Simulation summary

Task: estimate the HSE result for nitrogen on the oxygen site in quartz-type boron arsenate (Wyckoff site 6c, atomic coordinates 0.13, 0.72, 0.29).
Answer: charge-state transition level (+/0) referenced to the VBM 1.26 eV, charge-state transition level (+/0) under the CBM 5.30 eV, charge-state transition level (0/-) referenced to the VBM 3.35 eV and charge-state transition level (0/-) under the CBM 3.22 eV